At the PBEsol level, MoPt₄ (R3̄m, No. 166) (remark: without LO-TO splitting) shows a highest Γ-point phonon frequency of 242 cm-1.
According to r2SCAN, Mg₄SSe₂Te (C222, No. 21) (ε_[001] = +1.6%, uniaxial) has a computed energy band gap of 2.9 eV.
At the r2SCAN+SOC level, PbSn₈ (I4/mmm, No. 139) (remark: doubtful) shows a density of states within about 0.2 eV of the Fermi energy of 0.477 states/eV per atom.
According to PBEsol, GaYZn (Imm2, No. 44) has a lattice constant a of 4.347 Å, a b-axis lattice constant of 7.100 Å, a unit-cell edge length c of 7.500 Å, a calculated density of 6.428 g/cm3, a mean distance to the closest neighbouring atom of 2.686 Å and a shortest Y–neighbor distance in the first coordination shell of 2.996 Å.
According to PBEsol, AlAuPd₂ (P4/mmm, No. 123) has a Debye temperature from elastic wave velocities of 284.1 K.
According to PBEsol, CCl₆SeSr₆ (P4/mmm, No. 123) has an elastic constant C44 of 13.40 GPa, a Hill-averaged Poisson ratio of 0.260, a polycrystalline longitudinal sound velocity of 4.393 km/s, a S-wave velocity of the polycrystalline material of 2.501 km/s and a Debye temperature from elastic wave velocities of 269.6 K.
According to LAK, CrNi₂Rh (F222, No. 22) (+1.2% (001) biaxial strain) has a net magnetization of 0.3 μB/atom.
According to r2SCAN, Co5Pd2 (C2/m) (on the lattice of Co5Ni2) has a density of states within about 0.2 eV of the Fermi energy of 0.662 states/eV per atom, a spin polarisation in the vicinity of the Fermi level of -70.28 % and a maximum site-projected spin moment of 1.852 μ_B.
At the optB88-vdW level, NbS₇SeW₃ (P3m1, No. 156) (at a pressure of 1 GPa) shows a density of states within about 0.4 eV of the Fermi energy of 0.217 states/eV per atom.
At the LDA level, LuRu (Pm3̄m, No. 221) (using the ScRu cell parameters) shows a density of states within about 0.2 eV of the Fermi energy of 0.816 states/eV per atom and a ⟨v_F⟩ of 5.824 10⁵ m/s.
At the r2SCAN level, NbNi3 (P21/m) shows a computed energy band gap of 0.0 eV.
According to PBEsol, high cristobalite (O₂Si) has an E_form of -2.8 eV atom⁻¹. In the lab, O2Si (Fd-3m) shows a formation enthalpy of -905.49 kJ/mol (β-cristobalite, 298 K).
According to EAM (force field), Al₃Zr₅ (I4/mcm, No. 140) (ε_[001] = -1.5%, uniaxial) has a volume per atom of 21 Å³/atom.
According to HSE12s, Ta4Al23 (P63/mmc) has a computed energy band gap of 0.0 eV.
At the HSE06 level, BaNiSn2 (Cmcm) shows an E_form of -0.5 eV atom⁻¹.
At the PET-OMAD-S (machine-learned potential) level, CdMgSe₃Zn (Imm2, No. 44) shows an E_form of -0.8 eV atom⁻¹.